DFT results

Within r2SCAN0, zinc germanate [I-42m, no. 121] is found to have a theoretical min. direct gap of 5.070 eV. As measured, Zn2GeO4 (R-3) has a band gap of 4.68 eV. Within HSE06+D3, tellurium disulfide [R-3m, no. 166] (ε = +3.6% along [11-20], all other strain components zero) is found to have a theoretical min. direct gap of 1.045 eV, a strain-induced change in total energy of 9.659 meV/atom and a σ_uniaxial (tensile > 0) of 3.354 GPa. yttrium aluminum nitride (YAlN2) [P3m1, no. 156] (under uniaxial strain of +1.5% in the [1-100] direction) was studied in GW (G0W0@r2SCAN), where its theoretical min. direct gap equals 3.454 eV. cesium actinium selenide (CsAcSe2) [P63/mmc, no. 194] (under biaxial strain of -0.8% in the (11-20) plane) was studied in HSE06, where its theoretical min. direct gap equals 3.475 eV. Within HSE06+D3(BJ), AsSeCl [R3m, no. 160] is found to have a theoretical min. direct gap of 1.748 eV. Within SOGGA11-X, sodium mercury aluminum sulfide (NaHg2AlS4) [I-42m, no. 121] is found to have a theoretical min. direct gap of 3.789 eV. Within RS-DDH, barium cadmium tungsten oxide (Ba2CdWO6) [I4/m, no. 87] is found to have a theoretical min. direct gap of 5.130 eV. CaSrNF [R3m, no. 160] was studied in MS0, where its theoretical min. direct gap equals 1.998 eV.